Crystal & Space group & Method & Volume [Å³ per atom] \\
\hline
AgTeCl5F & I4mm & DFT (PBEsol) & 29.3 \\